HISS predicts that CoPd4Ni3 (P3m1) has a net magnetic moment of 0.77 μB per atom. PBEsol predicts that the Hf-Fe-Co compound Hf2FeCo6 (C2/m) has a net magnetic moment of 0.86 μB per atom. HSE06 gives the (100) face of WVO4 (tungsten vanadium oxide) (Pmn2_1) (5.6 Å film) a net magnetic moment of 0.33 μB per atom. PBEsol gives the (100) face of Mn-Co-Sn compound MnCoSn4 (I422) (9.6 Å film) a net magnetic moment of 0.54 μB per atom. MGGAC gives the D03 Fe3Ge (110) surface (8.0 Å film) a net magnetic moment of 2.03 μB per atom. r2SCAN gives the (001) face of Co-Ni-Al compound Co2Ni3Al2 (C2/m) (11.2 Å film) a net magnetic moment of 0.62 μB per atom. r2SCAN gives the (010) surface of La3Co2Ni4 (C2/m) (5.9 Å film) a net magnetic moment of 0.43 μB per atom. PBEsol predicts that BaLaFeO4 (barium lanthanum iron oxide) (I4mm) has a net magnetic moment of 0.50 μB per atom. r2SCAN predicts that the (110) face of Fe-Pt-Au compound FePt2Au (P4/mmm) (7.8 Å film) has a net magnetic moment of 1.03 μB per atom. r2SCAN gives the (11-20) face of VO (vanadium oxide) (R-3m) (7.9 Å film) (remark: doubtful) a net magnetic moment of 0.50 μB per atom. HISS predicts that the (110) face of Mn-Pd-Cu compound MnPd4Cu4 (I4/mmm) (11.1 Å film) has a net magnetic moment of 0.52 μB per atom. optPBE-vdW predicts that a film, in (11-20) orientation, of KIrF6 (potassium iridium fluoride) (about 8 Å thick (on the ordered crystal's own axes), with Cl for the outermost F) has a net magnetic moment of 0.25 μB per atom. HSE06 predicts that the Ce-Ir-Sn compound CeIr2Sn2 (P4/nmm) has a net magnetic moment of 0.21 μB per atom. r2SCAN gives AsCoNdO (P4/nmm) a net magnetic moment of 0.92 μB per atom. r2SCAN gives the (110) face of Mg-Sc-Fe compound MgSc3Fe2 (P4/mmm) (8.8 Å film) a net magnetic moment of 0.51 μB per atom. r2SCAN predicts that the Zr-Nb-Mn compound ZrNbMn2 (Fm-3m) has a net magnetic moment of 0.14 μB per atom. mBEEF gives ErMnO3 (Pnma) a net magnetic moment of 1.35 μB per atom. BLYP+U gives CmCl3 (P6_3/m) a net magnetic moment of 1.75 μB per atom. PBEsol+SOC predicts that NpS2 (neptunium sulfide) (P4/nmm) has a net magnetic moment of 1.03 μB per atom. PBEsol+U+SOC predicts that the (001) face of Tb-Ni-Al compound TbNiAl2 (Cmcm) (6.8 Å film) has a net magnetic moment of 1.63 μB per atom. PBEsol gives the (110) surface of TiCoNiCu (P4mm) (4.2 Å film) (remark: doubtful) a net magnetic moment of 0.04 μB per atom. HISS gives the (110) surface of TaNbCrFe (P4mm) (4.3 Å film) a net magnetic moment of 0.81 μB per atom. HISS gives the (110) face of HfV2O6 (hafnium vanadium oxide) (C2/m) (12.9 Å film) a net magnetic moment of 0.22 μB per atom. HSE06 predicts that the CuIO6Sr (11-20) surface (P312) (5.1 Å film) has a net magnetic moment of 0.00 μB per atom. LDA gives the (11-20) face of Co-Pt-Pd compound Co3PtPd (R3m) (9.2 Å film) a net magnetic moment of 1.19 μB per atom. HSEsol predicts that the (010) face of SrNi2ZnF8 (strontium nickel zinc fluoride) (Cmmm) (10.5 Å film) has a net magnetic moment of 0.33 μB per atom. PBEsol gives the (11-20) surface of Pt7Ni2 (P-31m) (4.7 Å film) a net magnetic moment of 0.22 μB per atom. vdW-DF2 gives the (11-20) face of MnPdS2 (manganese palladium sulfide) (R-3m) (9.3 Å film) a net magnetic moment of 0.75 μB per atom. PBEsol predicts that a film, in (110) orientation, of Hf-Zr-Ag compound HfZr2Ag (about 9 Å thick, with Ti for the outermost Zr) has a net magnetic moment of 0.34 μB per atom. HSE06 predicts that the (11-20) face of Mn2Rh3Ge (manganese rhodium germanide) (P-3m1) (6.4 Å film) has a net magnetic moment of 1.65 μB per atom. HSE06 gives the (100) face of HfNbTi2O8 (hafnium niobium titanium oxide) (Cmmm) (9.9 Å film) a net magnetic moment of 0.08 μB per atom. r2SCAN gives the (11-20) face of Ru-Co-Ni compound RuCo3Ni3 (R3m) (3.8 Å film) a net magnetic moment of 1.38 μB per atom.